First-principles data

At the HSE06 level, Ga$_{Au}$ in Mg$_2$YAu$_2$ intermetallic (space group I4/mmm) (1 in 10) shows an average DOS within approximately ±0.4 eV of the Fermi level of 0.427 states/eV per atom. According to HISS, a (11$\bar{2}$0)-oriented film of FrCrSe$_2$ (francium chromium selenide) (about 8 Å thick (on the ordered crystal's own axes), with Cs for the outermost Fr) has an IP of 4.08 eV. At the PBEsol level, Ga$_{Al}$ in B8 AlAs (1 in 24) shows an average DOS within approximately ±0.4 eV of the Fermi level of 0.250 states/eV per atom. At the EAM (force field) level, AuCu$_5$ intermetallic (space group Cmmm) shows a V/N of 12.7 Å³/atom. According to PBEsol+DMFT, a neutral Pd-on-Si antisite (next to 4 Co, 4 Pd and 1 Pt) in Co2PtPdSi2 (space group P4mm) (24-atom cell) has a max. long-lived d moment (PM state) of 0.558 μ_B and a largest instantaneous d-shell magnetic moment of 1.454 μ_B. According to r²SCAN, Cu$_{Al}$ in V$_2$AlC MAX phase (space group P6$_3$/mmc) (12.5% Cu) has a unit cell dimension a of 2.880 Å, a lattice parameter c of 13.13 Å, an average nearest-neighbor distance at the 12-coordinate dopant site of 2.800 Å and a volumetric strain based on volume per atom of -0.294 %. According to MGGAC, VW intermetallic (space group Pm$\bar{3}$m) has an average DOS within approximately ±0.4 eV of the Fermi level of 0.891 states/eV per atom. At the r²SCAN level, PtCu$_5$Zn$_6$ intermetallic (space group Immm) (remark: doubtful: it relaxed to a cell whose proportions differ from the given one's by over 8%) shows a V/N of 12.8 Å³/atom.